Simulation summary

[r²SCAN] Sr-Ag-Au compound SrAg₃Au₂ (space group #191): imaginary part of the interband dielectric function at 3 eV = 2.9, imaginary part of the interband dielectric function at 5 eV = 4.3
[r²SCAN] Y-Mg-Pt compound YMg₂Pt₂ (space group #36): imaginary part of the interband dielectric function at 3 eV = 9.3, imaginary part of the interband dielectric function at 5 eV = 5.2
[r²SCAN] Ni-Rh-Zn compound NiRh₅Zn₆ (space group #71): imaginary part of the interband dielectric function at 0.5 eV = 35, imaginary part of the interband dielectric function at 0.75 eV = 20, imaginary part of the interband dielectric function at 1 eV = 15, imaginary part of the interband dielectric function at 1.25 eV = 12, imaginary part of the interband dielectric function at 1.5 eV = 12, imaginary part of the interband dielectric function at 2 eV = 17
[r²SCAN] strontium palladium copper silicide Sr₂Pd₃CuSi₂ (space group #156): imaginary part of the interband dielectric function at 3 eV = 5.2, imaginary part of the interband dielectric function at 5 eV = 5.9